{"formula": "a-InGaZnO4", "case": "Zn atom (bonded to 4 O; 3.15 Å from the defect) at interstitial H (charge -1; as H on metal; nearest metals Zn at 1.7 Å, Zn at 1.8 Å, Ga at 3.0 Å, Ga at 3.0 Å and Zn at 3.2 Å)", "xc": "r2SCAN", "remark": "not checked against measurements; a learned potential made the glass; usually not the lowest form at this charge; without the cell's charged background, about 0.2 eV higher per unit of positive charge; with the core hole its sign may differ", "initial-state ΔBE(Zn 1s) vs. the Zn mean in the defect-free film [eV]": 0.03, "initial-state chemical shift of the Zn 1s XPS binding energy from the same atom's defect-free value [eV]": 0.02}